Simulation summary

crystal	space group	method	calculated smallest direct gap [eV]	calculated band gap with SOC [eV]	density [g cm⁻³]	energy above the lowest-energy combination of other phases [meV/atom]
Zn₂(NH₂)Br₃	C2, #5	HSE06 hybrid DFT	4.53	4.46	3.56	-28